First-principles data

| Crystal | Symmetry | Case | Functional | Remark | ΔE vs. lowest-energy terrace site [eV] |
|---|---|---|---|---|---|
| W | Im-3m | adsorbed atomic C on the (110) surface, unreconstructed, with the step along [1-11], on the vicinal (5 4 -1) surface with terraces 11.6 Å wide, one C per 8.2 Å of step, with C at the step, bonded to 1 W of the step's edge and 2 W of the terrace | r2SCAN+rVV10 on rescaled PBEsol geometries | not checked against measurements | 0.30 |